Simulation summary

With HSE06, we obtain for an In vacancy near the interface of HfO2 on In-terminated InAs(001) (3.5 Å into the InAs from interface 2, the lower cation-terminated (001) face of InAs against HfO2, at a site bonded to 4 As) (remark: one site in one model; the defect moves or rebonds away from this site) a net spin moment of the cell at charge +1 of 0.00 μ_B and a shortest As-As distance across the vacancy in charge state +1 of 2.49 Å.

With r2SCAN molecular dynamics, we obtain for the recoil ejection of HfCl4 from the surface of initially bare amorphous HfO₂ surface with O replaced by 2 Cl (7.5 per nm²) (whole HfCl₄ group kicked away from the surface along its normal, ligands shared with neighbours included, 2 Hf-Cl and 1 Cl-Hf surface bonds, Hf 1.39 Å below the topmost atom, 1.19 nm² slab cell at 0 K, single trajectory, 5.693 eV recoil) (remark: a learned potential made the glass) a sum of the sphere-projected local magnetic moments on the HfCl₄ at 251.04 fs of 0.00 μ_B, a sum of the sphere-projected local magnetic moments on the HfCl₄ at 299.03 fs of 0.00 μ_B, a sum of the sphere-projected local magnetic moments on the HfCl₄ at 353.03 fs of 0.00 μ_B, a sum of the sphere-projected local magnetic moments on the HfCl₄ at 410.03 fs of 0.00 μ_B, a sum of the sphere-projected local magnetic moments on the HfCl₄ at 470.03 fs of 0.00 μ_B and a sum of the sphere-projected local magnetic moments on the HfCl₄ at 536.03 fs of 0.00 μ_B.

Calculations on the reaction Se-Se + CH3OH → Se-OCH3 + H-Se of one molecule with one Se-Se bond in a-GeSe₂ (d(Se–Se) = 2.35 Å for a single typical bond, attacked Se: 1 Se, 1 Ge, leaving Se: 1 Se, 1 Ge, 100° to the bond) with PBE0-D3(BJ) on r2SCAN+rVV10 geometries (remark: not checked against measurements; a learned potential made the glass) yield a pre-reaction complex (PRC) formation energy from the free gas molecule and the empty glass host of -0.48 eV.

With r2SCAN+rVV10//rev-vdW-DF2, we obtain for the reaction Mo((CH3)3CN)2(N(CH3)2)2* → Mo((CH3)3CN)2(CH3NCH2)(N(CH3)2)* + H* on Mo(321) precovered with 3.0 N(CH3)2 per nm² (supercell area of 1.67 nm²) (remark: the same calculation in rev-vdW-DF2 missed its lab check on clean surfaces' barriers; it binds differently on the clean surface; the clean surface's value is doubtful; further bonds break past the saddle) an ETS(covered) − ETS(clean), both relative to the gas phase of 4.56 eV.

With r2SCAN+rVV10 with PBEsol's Born charges and ε∞, we obtain for anatase TiO₂ co-doped with 1 Mg and 2 Sb on Ti sites per 16 formula units (lowest-energy arrangement identified, zero stress, space group C2, ideal anatase setting with a ≤ b, monodomain, clamped (constant-strain) response at 0 K) (remark: this method missed its lab check) an effective k value along b over ±1 MV/cm of 44.3, a polarisation response to a 1 MV/cm field along b, in the less polarisable sense of 3.82 μC cm⁻², a charged energy density for a b-axis field of 1 MV/cm with the dielectrically stiffer polarity of 1.89 J/cm³, a b-axis polarisation at 1 MV/cm relative to zero field (softer sense) of 3.85 μC cm⁻² and a Wst (1 MV/cm, E ∥ b, softer sense) of 1.91 J/cm³.

Calculations on B_C–B_C in β-CSi (3C polytype, charge -1, spin 1/2, about C2v symmetry, nucleus: Si with 4 C at 1.88 to 1.89 Å, 4.79 Å from the atom with the most spin, mean of 2 alike) with HSE06 (remark: the isotropic part lacks core polarization) yield a ²⁹Si principal hyperfine coupling constant (smallest in magnitude) of -2.48 MHz, an intermediate-magnitude principal value of the ²⁹Si hyperfine tensor of -2.79 MHz and a largest-magnitude principal value of the ²⁹Si hyperfine tensor of -7.23 MHz.

With harmonic transition-state theory on RPBE//rev-vdW-DF2, we obtain for the reaction SiCl4* → SiCl3* + Cl* on Si-terminated IrSi(011) (axes b < a < c) precovered with 10.2 P per nm² (1.57 nm² cell) (remark: the surface itself rearranges; the layer rearranges into a higher form than its reference, and a lower one may exist; an adsorbed state may be short-lived; DFT didn't follow the whole path) a log10 of the reverse rate constant in s⁻¹ at 300 °C, per site at unit coverages of 8.1.

With HSE06, we obtain for Oᵢ–La_Al in corundum (Al₂O₃) (charge +1, spin 1/2, about C1 symmetry, nucleus: O with 3 Al at 1.84 to 1.95 Å and 1 La at 2.52 Å, 3.34 Å from the atom with the most spin) an isotropic ¹⁷O HFCC of -13.9 MHz, an A_dip(¹⁷O) (A∥ = A_iso + 2A_dip) of -8.88 MHz, a CQ(¹⁷O) of 2.58 MHz, a η of 0.89, a net spin within the atom's Voronoi cell of 0.050 electrons and an atomic s spin population ρs (PAW sphere) of 0.002 electrons.

With LAK ΔSCF on r2SCAN geometries, we obtain for an In atom (neighbours O at 2.06, 2.09, 2.15 and 2.19 Å; H at 1.84 Å; nearest metal Zn at 3.15 Å; 1.84 Å from the defect) at an O vacancy holding two H (charge 0; as two H on metals; the missing O was bonded to 2 In and 2 Zn; nearest metals In at 2.1 Å, Zn at 2.3 Å, In at 2.4 Å, Zn at 2.6 Å and Zn at 3.7 Å) in amorphous In-Ga-Zn-O (In:Ga:Zn = 5:1:3) (remark: not checked against measurements; a learned potential made the glass) an indium 3d core-level binding energy minus its mean value in the film without defects of -0.16 eV.

Calculations on an N vacancy near the interface of Al₀.₂₅Ga₀.₇₅N strained in-plane to the GaN(0001) lattice (0.9 Å into the GaN from interface 2, the N face, (000-1), of GaN against Al0.25Ga0.75N, total charge +2, reaction: H in the N vacancy → the vacancy + H on a nearby anion) with HISS (remark: one path at one site in one model; not checked against measurements) yield a forward activation energy of 2.57 eV, an ETS − EFS of 1.00 eV and an energy difference between final and initial states, E_f − Ei of 1.56 eV.

With RPBE//rev-vdW-DF2, we obtain for the reaction CHCHC* → CHC* + CH* on Ru/Si-terminated CsCl-type RuSi(110) precovered with 14.4 Si per nm² (0.97 nm² cell) (remark: not checked against measurements; the surface itself rearranges; an adsorbed state may be short-lived; the products may have a lower form, or attract) a reaction energy for separately adsorbed reactants and products of 0.17 eV.

Calculations on Zn impurity in AlOs (Pm-3m) (chemical potentials bounded by the elemental phases or spontaneous vacancy formation, competing compounds not considered) with optB86b-vdW on r2SCAN geometries (remark: the same calculation in r2SCAN missed its lab check; this route is in doubt) yield an equilibrium activation energy for diffusion by the Os vacancy mechanism, relative to its most stable site (Os-rich limit) of 4.06 eV, an equilibrium activation energy Q for diffusion via Al vacancies in the Os-rich limit, measured from its lowest-energy site of 6.21 eV, an equilibrium activation energy Q for diffusion via Os vacancies in the Al-rich limit, measured from its lowest-energy site of 3.32 eV and an equilibrium activation energy for diffusion by the Al vacancy mechanism, relative to its most stable site (Al-rich limit) of 8.42 eV.

Calculations on the reaction Hf(CH3O)(MeCp)2(NH)* → Hf(CH3O)(MeCp)2* + NH* on Hf/N-terminated HfN(100) with optB88-vdW//rev-vdW-DF2 (remark: the same calculation in rev-vdW-DF2 missed its lab check) yield an activation barrier relative to the adsorbed reactant of 1.31 eV.

Calculations on an interface-adjacent H interstitial at the coherent In₀.₅Ga₀.₅P/GaAs(001) heterointerface (7.1 Å into GaAs from interface 1, bonded to 1 As + 1 Ga at charge +1 and to 1 Ga at charge -1) with HSE06 (remark: one site in one model) yield a net spin moment of the cell at charge 0 of 1 μ_B, a H–Ga bond length, the shortest bond of the H atom, in charge state 0 of 1.671 Å, an IAO charge of the H atom, charge state 0 of -0.07 e and a Hirshfeld spin on the main spin-bearing atom, As, q = 0 of 0.33 μ_B.

Calculations on the reaction Hdmap* → dmap* + H* on Al-terminated Ni2Al3(10-11) (Hdmap: 1-dimethylamino-2-propanol, dmap: 1-dimethylamino-2-propoxide) with harmonic transition-state theory on rev-vdW-DF2 (remark: this method missed its lab check on barriers) yield a log10 of the rate constant of the forward reaction in s⁻¹ at 200 °C of 12.2, a log10 of the rate constant of the forward reaction in s⁻¹ at 300 °C of 12.3, a log10 of the rate constant of the forward reaction in s⁻¹ at 400 °C of 12.4, a log10 of the reverse rate constant in s⁻¹ at 300 °C, per site at unit coverages of -3.5 and a log10 of the reactive uptake coefficient per gas-surface collision at T = 300 °C of 0.0.

With HSE06+D3(BJ)//r2SCAN+rVV10, we obtain for a 2-atom Nb cluster on bare β-Si₃N₄(0001) (unreacted adsorbed state) (remark: the same calculation in r2SCAN+rVV10 missed its lab check; an atom lies within the surface; the surface is metastable, as it has a lower form; the flat form isn't level) an energy of the heaped or upright form relative to the flat-lying form of -0.34 eV.

Calculations on an O vacancy holding one H in amorphous In-La oxide (In:La = 5:1) (total charge +1, r(H–In)₁ = 1.88 Å, r(H–In)₂ = 1.89 Å, r(H···O) = 2.63 Å to the nearest O) with r2SCAN (remark: a learned potential made the glass; this method's wavenumbers just missed their lab check) yield a harmonic ν_max of H of 1527 cm⁻¹ and a QTAIM charge of H of -0.46 e.

With rev-vdW-DF2, we obtain for H adatom on the Si-terminated (011) facet of RhSi in the MnP structure type, with lattice parameters b < a < c and 20.2 Rh atoms per nm² preadsorbed (supercell area of 1.58 nm²) a total net Bader charge summed over the adsorbate atoms of -0.15 e, a work function change upon adsorption, ΔΦ of 0.00 eV and a maximum harmonic vibrational wavenumber of the adsorbate of 1155 cm⁻¹.

With r2SCAN, we obtain for a Ga atom (bonded to 4 O; 2.84 Å from the defect) at an O vacancy with one H 2.5 Å away (charge -1; as H on metal; the missing O was bonded to 3 Ga; the metals nearest to the vacant site are Ga at 1.1 Å, Ga at 1.6 Å, Ga at 2.5 Å, Ga at 3.1 Å and Ga at 3.4 Å) in amorphous Ga₂O₃ (remark: such values missed their lab check; a learned potential made the glass; metals trap two of the electrons) a quadrupole interaction constant C_Q of the ⁷¹Ga nucleus of -19.7 MHz and a quadrupole asymmetry parameter η of 0.11.

Calculations on an ordered monolayer of the thiol C6H5F9S (R-SH → RS* + ½ H2, R = 1H,1H,2H,2H-perfluorohexyl) on Ir(111) (clean surface) (coverage 3.14 molecules nm⁻², 2 per surface cell) with BEEF-vdW on rev-vdW-DF2 geometries (remark: not checked against measurements; a thicker slab probably binds a little more strongly) yield a reaction energy per molecule relative to the uncoated surface and gas-phase molecules (negative = favorable) of -1.80 eV.

Calculations on V_Y–V_O in bixbyite O₃Y₂ (charge -2, spin 1/2, on the Y site with 6 O at a mean 2.28 Å, about C1 symmetry, nucleus: O with 4 Y at 2.28 to 2.30 Å, 4.58 Å from the atom with the most spin) with PBEsol on HSE06 geometries yield an isotropic ¹⁷O HFCC of -10.8 MHz, an A_dip(¹⁷O) (A∥ = A_iso + 2A_dip) of -1.31 MHz, a CQ(¹⁷O) of -1.05 MHz and a net spin within the atom's Voronoi cell of 0.036 electrons.

With binary-encounter-Bethe (BEB) theory on G0W0 levels//ωB97X-D3(BJ), we obtain for gaseous CH2=CHCN (name: acrylonitrile) (remark: not checked against measurements) a total electron-impact ionization cross section Q_ion(100 eV) of 7.82 Å², a total electron-impact ionization cross section Q_ion(200 eV) of 6.33 Å², a total electron-impact ionization cross section Q_ion(500 eV) of 3.77 Å² and a total electron-impact ionization cross section Q_ion(1000 eV) of 2.30 Å².

With r2SCAN, we obtain for an O atom (neighbours Ga at 1.85 Å (which has 4 O), Ga at 1.86 Å (3 O), Zn at 1.91 Å (4 O); 2.82 Å from the defect) at an O vacancy holding one H (charge 0; as H on metal; the missing O was bonded to 1 Ga and 2 Zn; nearest metals Ga at 1.7 Å, Zn at 2.0 Å, Zn at 2.1 Å, Ga at 2.9 Å and Zn at 3.3 Å) in gallium zinc oxide (amorphous, 1 Ga per 1 Zn) (remark: not checked against measurements; a learned potential made the glass; it may ionize in a larger cell; this form is never the stable one in HSE06) a ¹⁷O Fermi contact term of -92.0 MHz, a smallest-magnitude principal value of the ¹⁷O hyperfine tensor of -86.0 MHz, an intermediate-magnitude principal value of the ¹⁷O hyperfine tensor of -87.0 MHz and a largest-magnitude principal value of the ¹⁷O hyperfine tensor of -104 MHz.

With r2SCAN, we obtain for interstitial B at the coincidence interface of tetragonal MoSi2(110) with TiN(001) (Γ = 1/1.06 atoms/nm², 6:12 interface supercell, twisted by 1.7°, TiN lattice strained 2.7% and -3.8%) (remark: this method missed its lab check; an idealized interface, with no sites tried inside the TiN) a Rice-Wang change in work of separation per solute atom, solute on the MoSi₂ fracture surface (negative if embrittling) of 1.04 eV and a solute-induced change in the work of separation per unit area, with the solute left on the MoSi₂ fracture surface of 0.16 J/m².